When the 180° domain wall parallel to (10-10) in Ga0.833Y0.167N (wurtzite, P6_3mc) (IDB* zigzag wall, one random alloy configuration, 216-site supercell) is calculated with r²SCAN+rVV10 (remark: not checked against measurements), the domain wall energy density is 245 mJ/m² and the average barrier to domain-wall displacement by one step with the wall constrained to stay planar is 467 mJ/m².
When Ni on Si sites of the (011) twin boundary in the C54 polymorph of TiSi2 (0.88 solute atoms per nm², with a the shortest axis and c the longest) is calculated with LAK + Landauer transport (remark: the same calculation in r2SCAN missed its lab check on pure metals' clean boundaries; may not be converged), the excess specific resistance relative to the clean boundary is 0.306 fΩ m², the area-normalized resistance is 1.12 fΩ m², the average probability of electron reflection is 40.8 % and the Landauer–Büttiker conductance per unit area is 0.3643 ×10¹⁵ S/m².
We ran rev-vdW-DF2 with HSE06 band edges on Hf incorporated on the Zn sublattice in zinc blende SeZn (F-43m, No. 216) (using elemental reference phases for the atomic chemical potentials) (remark: not checked against measurements) and found that its defect formation energy E^f for a mid-gap Fermi level is 0.23 eV and its preferred defect charge q with the electron chemical potential at mid-gap is 2 e.
We ran DFT-HSE06 on the tetragonal P42/nmc phase of Hf0.5Zr0.5O2 with Y (6.25% of cation sites) and Ge (3.12% of cation sites), charge-balanced by vacancies on 1.56% of the O sublattice (no applied stress, one SQS realization with cell contents Zr15Hf14Y2GeO63) (remark: not checked against measurements) and found that its average high-frequency dielectric constant ε∞ is 4.51.
When a silicon dangling bond with three silicon neighbors after fluorine addition, close to the interface of Al2O3 with Si(001) (in the silicon, 0.9 Å away from interface 1 with Al2O3, top (001) face) is calculated with DFT-r2SCAN (remark: one site in one model; the site was built around H, so may be tight; a lower structure may be missing; the passivant also bonds to other atoms; not checked against measurements), the F binding energy for a Fermi level at the top of the Si valence band, measured from interstitial F lying 8.0 Å into the Si (positive means bound) is 2.27 eV, the fluorine binding energy relative to its interstitial position 8.0 Å into the silicon (Fermi energy at the centre of the Si band gap, positive if favourable) is 2.65 eV and the Eb (relative to F_i at 8.0 Å depth in Si, EF = EC of Si, positive if bound) is 2.28 eV.
When an O atom (bonded to 3 In and 1 Zn; 3.02 Å from the defect) at an O vacancy (charge +2; the missing O was bonded to 3 In and 1 Zn; nearest metals Zn at 1.9 Å, In at 2.1 Å, In at 2.4 Å, In at 2.9 Å and In at 3.3 Å) in a-In-Zn-O (cation ratio In:Zn = 2:1) is calculated with DFT-r2SCAN (remark: not checked against measurements; a learned potential made the glass; includes a lasting rearrangement of the glass; without the cell's charged background, about 0.2 eV higher per unit of positive charge; with the core hole its sign may differ), the initial-state O 1s binding energy relative to the average for oxygen in the defect-free film is 0.34 eV and the initial-state O 1s core-level shift (CLS) from the same atom's binding energy in the pristine structure is 0.34 eV.
When the pre-reactive complex for the protonolysis reaction Nb(CH3)3Cl2 + HCl → Nb(CH3)2Cl3 + CH4 in the gas phase (singlet spin state) is calculated with ωB97X-D3(BJ), the r_H–C (bond formed during the reaction) is 3.32 Å and the H-C Mayer bond order (bond formed by the reaction) is 0.00.
We ran HSE06 on r²SCAN+rVV10 geometries on germanium-doped Pca2_1 ZrO2 (6.25% of cation sites) with the dopants filling neighbouring cation planes perpendicular to the polar c axis successively (unstrained Zr30Ge2O64 supercell) (remark: not checked against measurements) and found that its calculated band-gap energy (counting any defect levels) is 5.43 eV.
When the SeCl + O⁻ channel of DEA to gaseous SeOCl is calculated with ωB97M-V//ωB97X-D3(BJ) (remark: not checked against measurements), the reaction threshold energy from thermochemistry at 0 K is 2.37 eV.
We ran PBEsol on r²SCAN+rVV10 geometries on a free-standing (-101) slab of monoclinic (P21/c) HfO2 with 8 cation layers (H2O uptake: 2 per 35 Å² per face) (remark: the same calculation in r2SCAN+rVV10 missed its lab check) and found that its surface energy per unit area (mean of both faces, relative to the crystal and free H2O at 0 K) is 0.07 J/m2 and its reaction energy per H2O taken up by the bare film (negative if exothermic) is -1.541 eV.
We ran r²SCAN + T-matrix and Boltzmann transport on Sb on Zn's site in wurtzite ZnO (P63mc) (charge +3, no free-carrier scattering, 1e20 defects/cm³) (remark: this method missed its lab check on dopants that give free carriers; the change in the bonds probably reaches beyond the atoms calculated) and found that its mean phonon-defect scattering rate at 1.5 THz (mass perturbation only) is 1.1 ns⁻¹, its mean phonon-defect scattering rate at 2 THz (mass perturbation only) is 5.8 ns⁻¹, its mean phonon-defect scattering rate at 3 THz (mass perturbation only) is 23 ns⁻¹ and its mean phonon-defect scattering rate at 4 THz (mass perturbation only) is 17 ns⁻¹.
When the Cu/o-Hf0.5Zr0.5O2/Cu stack in short circuit ((001)-oriented Pca2_1 film, (110)-oriented metal) (8-cation-layer ordered-alloy film, fcc Cu coherently strained to it, single domain, atomically abrupt interfaces, cubic fluorite as the polarization reference, P pointing from layer 1 to the last layer) is calculated with r²SCAN+rVV10 (remark: not checked against measurements), the out-of-plane polar cation–anion displacement in cation layer 2 is 0.30 Å, the out-of-plane polar cation–anion displacement in cation layer 3 is 0.31 Å, the out-of-plane polar cation–anion displacement in cation layer 4 is 0.31 Å, the out-of-plane polar cation–anion displacement in cation layer 5 is 0.32 Å, the out-of-plane polar cation–anion displacement in cation layer 6 is 0.32 Å and the out-of-plane polar cation–anion displacement in cation layer 7 is 0.34 Å.